Formula	Space group	Functional	Largest magnitude of the magnetisation integrated over one Fe-centred atomic sphere [μ_B]
SrLaFeSnO6	Pc	HSE06	4.05